DFT results

Ca5Mg3Si4 (space group P-43m) / DFT (PBEsol) (remark: doubtful) / ε(0): 19
Rb2In2As2O (space group C2/m) / DFT-LDA / calculated E_gap: 0.6 eV
In2AlNAs2 (space group I-4m2) / MS1 / formation enthalpy: -0.1 eV/atom
CuAu-type CuInS2 / r2SCAN meta-GGA / minimum optical phonon frequency ω_min at the Γ point (imaginary modes negative): 66.31 1/cm
ordered CdS0.8Se0.2 (space group R3m) / PBEsol+D3(BJ) / calculated E_gap: 0.9 eV
MgRhNi2C (space group P4/mmm), keeping the MgCoNi2C lattice / PBEsol+DMFT / highest long-lived on-site d-electron moment in the paramagnetic (PM) phase: 0.065 Bohr magnetons / maximum equal-time d-shell moment: 1.166 Bohr magnetons / quasiparticle mass enhancement factor m*/mb: 1.193
CuAgIn4 (space group P4/mmm), keeping the AuAgIn4 lattice / r2SCAN meta-GGA / mean NN distance: 2.822 Å / average distance from the Cu site to its 8 nearest neighbors: 2.806 Å
LaPO3 (space group R3m) / DFT (PBEsol) / minimum optical phonon frequency ω_min at the Γ point (imaginary modes negative): 181.8 1/cm / ⟨ε∞⟩: 4.240 / n∞ (orientational average): 2.059 / optical anisotropy Δn (ne − no): -0.022